Formula; Space group; Case; Functional; Remark; Result
cadmium telluride CdTe; F-43m, No. 216; bromine replacing tellurium at the intrinsic stacking fault on the (111) plane, charge state +1; PBEsol on r²SCAN geometries; not checked against measurements; "dopant segregation energy at the site closest to the fault plane, taken from the side of the polar fault with the lower dopant energy, negative values meaning segregation is favored -0.007 eV; dopant segregation energy at the most favorable site near the fault, taken from the side of the polar fault with the lower dopant energy, negative values meaning segregation is favored -0.010 eV"
Ru; P63/mmc, No. 194; Si_Ru at the (0001) I2 stacking fault; RPBE on r²SCAN geometries; not checked against measurements; segregation energy at the site closest to the fault plane (negative = bound) -0.317 eV
Al; Fm-3m, No. 225; Al-site Y at the energy barrier top for 1/6[11-2] shear on (111); PBEsol on r²SCAN geometries; not checked against measurements; segregation energy at the site closest to the fault plane (negative = bound) -0.314 eV
SiC; F-43m, No. 216; lead replacing silicon at the intrinsic stacking fault on the (111) plane, charge state 0; r²SCAN (VASP); not checked against measurements; "segregation energy at the site closest to the fault plane (negative = bound) -0.022 eV; ΔE_seg (most favorable site near the fault, negative = segregation favored) -0.045 eV; change in the fault energy per 1% of sites (of the Si sites, estimated for a dilute random solution) 1.9 mJ/m²"
Ir; Fm-3m, No. 225; Ti substituting for Ir at the (111) coherent twin boundary; r²SCAN; "not checked against measurements; the reference site may not be converged"; "segregation energy at the site closest to the fault plane (negative = bound) -0.114 eV; ΔE_seg (most favorable site near the fault, negative = segregation favored) -0.168 eV"
Au; Fm-3m; As on Au's site at the top of the slip by 1/6[11-2] on (111); r²SCAN; not checked against measurements; "segregation energy at the site closest to the fault plane (negative = bound) -0.067 eV; change in fault energy per 1% of sites, estimated for a dilute random solid solution -2.7 mJ/m²"
zinc selenide ZnSe; F-43m, No. 216; S substituting for Se at the (111) coherent twin boundary, rotational twin, defect charge q = 0; r²SCAN; not checked against measurements; "segregation energy at the site closest to the fault plane (negative = bound) 0.002 eV; ΔE_seg (most favorable site near the fault, negative = segregation favored) 0.000 eV; change in fault energy per 1% of sites, estimated for a dilute random solid solution 0.0 mJ/m²"
P occupying a single Si vacancy 0.6 Å below the δ-Ni2Si(100) surface with Ni termination; -; c > a > b cell setting; rev-vdW-DF2; this method missed its lab check on pure metals; impurity segregation energy, E(this site) − E(same site type 3.5 Å deep) -0.76 eV
W in place of one N atom in the top plane of the N-terminated ε-TaN(10-11) surface; -; W moves off-site on relaxation; RPBE on rescaled rev-vdW-DF2 geometries; "the same calculation in rev-vdW-DF2 missed its lab check on pure metals; reference state: metastable, as a structure with a displaced host atom lies over 1 eV lower"; impurity segregation energy, E(this site) − E(same site type 4.8 Å deep) -4.89 eV
titanium silicide TiSi2; Fddd, No. 70; substitutional C on the Si site at a stacking fault on the (001) plane, fault vector 1/4[110], cell axes ordered b < a < c; RPBE on r²SCAN geometries; "not checked against measurements; a lower structure may be missing"; segregation energy at the site closest to the fault plane (negative = bound) -0.493 eV
zinc oxide ZnO; P63mc, No. 186; substitutional N solute on the O site at the (0001) growth fault (I1), charge state -1; PBEsol on r²SCAN geometries; not checked against measurements; dopant segregation energy at the site closest to the fault plane, taken from the side of the polar fault with the lower dopant energy, negative values meaning segregation is favored -0.011 eV
Cu; Fm-3m, No. 225; Cu-site Cd at the energy barrier top for 1/6[11-2] shear on (111); PBEsol on r²SCAN geometries; not checked against measurements; segregation energy at the site closest to the fault plane (negative = bound) -0.102 eV
Ru_Co in CoSi(100) (Co/Si-terminated, site depth 0.1 Å); -; -; RPBE on rescaled rev-vdW-DF2 geometries; the same calculation in rev-vdW-DF2 missed its lab check on pure metals; impurity segregation energy, E(this site) − E(same site type 4.3 Å deep) -0.31 eV
ZnTe; F-43m; interstitial Cu at the coherent twin boundary on (111), a rotation twin, charge +1; HSE06 on r²SCAN geometries; not checked against measurements; minimum segregation energy over sites in the planar fault, for the side of the polar fault on which the defect has the lower energy, negative if bound to the fault -0.023 eV
W; Im-3m; Y on W's site at the coherent twin boundary on (112); RPBE on r²SCAN geometries; "not checked against measurements; the reference site may not be converged"; "segregation energy at the site closest to the fault plane (negative = bound) -0.224 eV; ΔE_seg (most favorable site near the fault, negative = segregation favored) -0.258 eV"
titanium nitride TiN; Fm-3m, No. 225; Ti-site Ru at the energy barrier top for 1/2[1-10] shear on (110); RPBE on r²SCAN geometries; "not checked against measurements; the reference site may not be converged"; segregation energy at the site closest to the fault plane (negative = bound) -1.015 eV
Si; P63/mmc, No. 194; substitutional B on the Si site at the I3 (T2) (0001) stacking fault, charge state -1; r²SCAN (VASP); not checked against measurements; "segregation energy at the site closest to the fault plane (negative = bound) -0.016 eV; ΔE_seg (most favorable site near the fault, negative = segregation favored) -0.050 eV"
Br_Ni in NiSi(010) (Ni/Si-terminated, site depth 3.3 Å); -; c > a > b cell setting; BEEF-vdW on rescaled rev-vdW-DF2 geometries; "the same calculation in rev-vdW-DF2 missed its lab check on pure metals; metastable, as a structure with a displaced host atom lies lower; reference state: metastable, as a structure with a displaced host atom lies lower"; impurity segregation energy, E(this site) − E(same site type 5.0 Å deep) -0.30 eV
I substituting for one Nb atom at a depth of 1.2 Å in Si-terminated NbSi2(10-12); -; I moves off-site on relaxation; r²SCAN+rVV10 on rescaled rev-vdW-DF2 geometries; "the same calculation in rev-vdW-DF2 missed its lab check on pure metals; a host atom moved far off its site; reference state: a host atom moved far off its site"; impurity segregation energy, E(this site) − E(same site type 4.1 Å deep) -5.24 eV
single molybdenum atom substituted into the titanium lattice 2.2 Å beneath the (0001) face; -; -; r²SCAN+rVV10 on rescaled rev-vdW-DF2 geometries; "the same calculation in rev-vdW-DF2 missed its lab check on pure metals; magnetic, but relaxed without spin; reference state: run without spin, though it may be magnetic"; impurity segregation energy, E(this site) − E(same site type 4.5 Å deep) -0.09 eV
Mo; Im-3m; Cu on Mo's site at the coherent twin boundary on (112); r²SCAN; not checked against measurements; "segregation energy at the site closest to the fault plane (negative = bound) -0.089 eV; ΔE_seg (most favorable site near the fault, negative = segregation favored) -0.355 eV"
InAs; F-43m; interstitial Li at the coherent twin boundary on (111), a rotation twin, charge +1; PBEsol on r²SCAN geometries; not checked against measurements; "minimum segregation energy over sites in the planar fault, for the side of the polar fault on which the defect has the lower energy, negative if bound to the fault 0.000 eV; dopant segregation energy at the most favorable site near the fault, taken from the side of the polar fault with the lower dopant energy, negative values meaning segregation is favored -0.006 eV"
C; Fd-3m; Sc on C's site at the intrinsic stacking fault on (111), charge -1; r²SCAN (VASP); not checked against measurements; segregation energy at the site closest to the fault plane (negative = bound) -1.000 eV
Al3Sc; Pm-3m; Mo on Al's site at the superlattice intrinsic stacking fault on (111), with a shift of 1/3[-1-12]; RPBE on r²SCAN geometries; not checked against measurements; segregation energy at the site closest to the fault plane (negative = bound) -0.209 eV
Sn substituting for one Ir atom at a depth of 0.6 Å in Si-terminated IrSi(011); -; lattice parameters b < a < c, Sn moves off the lattice site on relaxation; r²SCAN+rVV10 on rescaled rev-vdW-DF2 geometries; "the same calculation in rev-vdW-DF2 missed its lab check on pure metals; metastable, as the impurity lies lower away from the site; reference state: a whole plane shifted sideways, so it may depend on the slab's size; reference state: metastable, as a structure with a displaced host atom lies lower"; impurity segregation energy, E(this site) − E(same site type 3.5 Å deep) -1.72 eV
IrAl; Pm-3m; Cr on Ir's site at the antiphase boundary on (110), with a shift of 1/2[1-11], after sliding sideways from the ideal structure; RPBE on r²SCAN geometries; not checked against measurements; segregation energy at the site closest to the fault plane (negative = bound) -0.178 eV
aluminum nitride AlN; P63mc, No. 186; sodium interstitial at the I_1 intrinsic stacking fault on the (0001) plane, charge state +1; HSE06 on r²SCAN geometries; not checked against measurements; "minimum segregation energy over sites in the planar fault, for the side of the polar fault on which the defect has the lower energy, negative if bound to the fault 1.233 eV; dopant segregation energy at the most favorable site near the fault, taken from the side of the polar fault with the lower dopant energy, negative values meaning segregation is favored 0.001 eV"
BP; F-43m, No. 216; Bi substituting for P at the (111) coherent twin boundary, rotational twin, defect charge q = 0; PBEsol on rescaled r²SCAN geometries (VASP); not checked against measurements; segregation energy at the site closest to the fault plane (negative = bound) -0.164 eV
Ag; Fm-3m, No. 225; lanthanum replacing silver at the intrinsic stacking fault on the (111) plane; RPBE on rescaled r²SCAN geometries (VASP); not checked against measurements; segregation energy at the site closest to the fault plane (negative = bound) -0.028 eV
InN; P63mc; Tl on In's site at the inversion domain boundary of the type IDB* on (10-10), charge 0; PBEsol on r²SCAN geometries; not checked against measurements; segregation energy at the site closest to the fault plane (negative = bound) -0.028 eV
indium phosphide InP; F-43m, No. 216; tellurium on a phosphorus site at an antiphase domain boundary lying on (110), after a lateral shift from the ideal structure, charge state +1; r²SCAN; "not checked against measurements; the reference site may not be converged"; "segregation energy at the site closest to the fault plane (negative = bound) 0.342 eV; ΔE_seg (most favorable site near the fault, negative = segregation favored) 0.026 eV"
Pt; Fm-3m; Ge on Pt's site at the top of the slip by 1/6[11-2] on (111); RPBE on r²SCAN geometries; not checked against measurements; segregation energy at the site closest to the fault plane (negative = bound) -0.083 eV